[optB88-vdW//rev-vdW-DF2] decomposition of surface-bound N(CH₃)₂ to surface-bound CH₃NCH₂ and hydrogen adatom on Pt(111) (remark: the same calculation in rev-vdW-DF2 missed its lab check): activation barrier relative to the adsorbed reactant = 0.42 eV
[PBEsol] amorphous SiO₂ slab bearing 4.1 OH per square nanometer of surface, band of the Si-O stretch of O bonded to Ru and Si (one mode per cell) at the reacting site before the step O-H* + O-Ru(C5H5)* → (O)2Ru* + CpH (earlier: RuCp2 binds at O-H and loses Cp as CpH), 1.5 nm² surface cell (remark: not checked against measurements; one small patch, and a learned potential made the glass): surface-normal component of the infrared intensity per cell = 110 km/mol
[HSE06-D3(BJ)//r2SCAN+rVV10] β-Si3N4(0001) with 6.0 Si-H and 6.0 NH per nm², etch step (*N)2(*NH)SiH + HF(g) + H2O(g) → (*N)(*NH)SiHF + *NH + H2O(g) (HF breaking the Si-N back bond (to *N), with H2O as the proton's relay), 1.50 nm² cell: computed thin-slab bandgap (before the etch step, surface states included) = 4.92 eV, pre-reaction highest occupied energy level of the slab with respect to vacuum = -5.74 eV, slab LUMO energy vs. vacuum before the reaction step = -0.82 eV, computed HOMO–LUMO gap of the thin slab after the step (including surface states, any gaseous product removed) = 4.95 eV, highest occupied energy level of the slab relative to vacuum after the reaction step and removal of any gaseous product = -5.80 eV, slab LUMO energy vs. vacuum after reaction, with any gas-phase product removed = -0.86 eV
[r2SCAN+rVV10 on rescaled rev-vdW-DF2 geometries] outward diffusion of O at the Ni-terminated δ-Ni₂Si(100) surface, a, b, c labelled so that b < a < c, 1.9 O atoms per square nanometre, from the lowest-energy site no deeper than 2.15 Å to the lowest-energy site on the surface (remark: not checked against measurements; a whole plane shifted sideways, so it may depend on the slab's size): overall ΔE‡ (no ZPE correction) = 0.26 eV
[PBE0-D3(BJ)/SMD//B3LYP-D4] the aqueous cleavage of the Si-N bond of SiF3-NHSi(CH3)3 (a cluster model of SiCN) by HF2⁻, 3 further explicit waters, etchant at 1 mol/L, an alternative to the lowest path found, associative path (remark: this method missed its lab check; rough, as a constrained structure stands in for a saddle; ωB97M-V's Si-N barriers are far below those from measured etch rates): Gibbs free energy barrier at 25 °C (largest rise from the reactants or any preceding minimum) = 32.8 kJ mol⁻¹
[rev-vdW-DF2//r2SCAN+rVV10] six-coordinated surface site of ScF₃(100), ligand transfer F* + HCl → Cl* + HF, which hands Cl to a top Sc atom (originally bonded to 6 F), 1.62 nm² supercell (remark: r2SCAN+rVV10 missed its lab check on barriers; a barrierless path may exist; a higher saddle may lie on the way; a lower path may exist): ΔE‡ relative to the adsorbed state = 0.04 eV, transition-state energy relative to the separated reactants = -0.20 eV, reverse activation energy from the adsorbed products = 0.71 eV
[DD-RSH-CAM] Al₇BN₈ in Cm, lead at the aluminum position, ordered compound, not a random alloy, Wyckoff site 4b, 4 × N at d_avg = 1.90 Å (remark: this method missed its lab check): maximum stable charge state, q_max = 1 e
[optB88-vdW//rev-vdW-DF2] RhCl(PF₃)₂ on B-precovered Rh(211) (11.2 B/nm²), supercell area of 1.78 nm² (remark: the same calculation in rev-vdW-DF2 missed its lab check on clean surfaces; the surface itself rearranges; a bond is so stretched that an adsorbate may be little more than its pieces; it may split as it lands; an adsorbed state may be short-lived; the clean surface was searched harder than the layer): E_ads − E_ads(clean surface), positive if weaker = 0.21 eV
[ωB97M-V//ωB97X-D3(BJ)] gas-phase dissociation CoCp(CO)(OH2)⁺ → Co(CO)(OH2)⁺ + Cp (remark: not checked against measurements): 0 K dissociation energy = 2.80 eV
[harmonic transition-state theory on rev-vdW-DF2] surface reaction MoOCl₄* → MoCl₄* + O* on silicon-terminated tetragonal MoSi₂(112) precovered with 6.5 CH₃/nm², supercell area of 1.24 nm² (remark: this method missed its lab check on clean surfaces' barriers; the layer has a lower arrangement that the search missed; the saddle has no imaginary mode on a rigid slab; the surface itself rearranges; the layer rearranges into a higher form than its reference, and a lower one may exist; may include a further rebuilding of the surface; any barrier to entering the layer is left out; may be too fast, as any rise to the separated fragments isn't counted): log10(reaction probability per collision from the gas) at 300 °C, site blocking by the layer ignored = -6.0
[r2SCAN+rVV10] amorphous InGaZnO4, reaction Zn-O + HCl → Zn-Cl + H-O of one molecule with one Zn-O bond, at one 2.01 Å bond picked as typical, with the attacked Zn bonded to 4 O, and the leaving O to 2 Zn and 2 In at angles of 107°, 118° and 127° to the bond, in the product (remark: a learned potential made the glass; other bonds change too; the molecule falls apart with no barrier): QTAIM charge of the attacked Zn center = 1.24 e, partial charge (Bader) on the leaving O = -1.29 e, partial charge (Bader) on the molecule's Cl = -0.68 e, Bader charge on the transferred H atom = 0.64 e
[r2SCAN+rVV10] otherwise H-terminated Si(110), band of the Si-C stretch of CH3 bonded to Si (mixed with the wag of SiH2 bonded to C and Si; one mode per cell) at the reacting site before the step SiH2CH3* → SiH* + CH4(g) (at two bonded surface atoms (Si-SiH2CH3 and Si-H)), 1.3 nm² surface cell (remark: not checked against measurements): surface-normal component of the infrared intensity per cell = 19 km/mol
[HSE06] 4H-carborundum in P6₃mc, germanium at the silicon position next to a silicon antisite on the carbon site, Si_h–C_k site pair, total magnetization 1 μ_B (q = +1) and 0 μ_B (q = 0) (remark: the same atoms are lower as another defect; such values missed their lab check): lattice relaxation energy in charge state +1, starting from the relaxed structure of charge state 0 = 0.30 eV, Huang–Rhys factor on the q = +1 potential energy surface, starting from the q = 0 structure = 4.5, effective mode energy in charge state +1, one-dimensional +1/0 configuration coordinate = 56 meV, lattice relaxation energy in charge state 0, starting from the relaxed structure of charge state +1 = 0.36 eV, Huang–Rhys factor on the q = 0 potential energy surface, starting from the q = +1 structure = 5.0, effective mode energy in charge state 0, one-dimensional +1/0 configuration coordinate = 64 meV
[optB88-vdW//rev-vdW-DF2] elementary step Ru(chd)(CO)₃(ads) → Ru(cyclo[CH₂CHCHCHCHCH])(CO)₃(ads) + H(ads) on CO-precovered Ru(101̄5) (5.9 CO/nm²), 1.69 nm² cell, chd: 1,3-cyclohexadiene (remark: the same calculation in rev-vdW-DF2 missed its lab check on clean surfaces' barriers; the barrier may be far too high, as the path may not begin at the reactant's lowest pose; any barrier to entering the layer is left out): apparent activation barrier, referenced to the gas-phase reactant = -2.10 eV
[DD-PBE0 on r2SCAN geometries] La atom inserted into amorphous Na₂Si₂O₅, most stable site in each amorphous cell, cell-averaged (remark: not checked against measurements; a learned potential made the glass; a charge between them is left out, as it didn't stay on the guest): (3+/+) thermodynamic transition level above the valence band edge = 5.59 eV
[HSE06] ordered Hf₀.₅Zr₀.₅O₂ in Pc, strontium at the hafnium position, N↑ − N↓ equivalent to 1 μB at q = -1 and 0 μB at q = -2 (remark: one charge is never the lowest (negative U); such energies were too low in their lab check): Eem for electron capture at q = -1 (vertical, if radiative) = 2.93 eV